Calculated properties

compound  space group  system  theory  remark  average electron effective mass [m₀]  measured
calcite-type nickelous carbonate  -  -  LDA+U  -  3.09  -
titanium(IV) oxide-II  Pbcn  -0.75% biaxial strain in the (100) plane  GFN1-xTB (tight binding)  doubtful  4.03  unstrained TiO2 (anatase, I41/amd): electron mass 1 m_e (single crystal)
cubic perovskite cesium trifluorozincate  -  -  DFT-LDA  -  0.38  -
alpha-LiH2N  -  at 6 GPa  AM05  -  0.58  -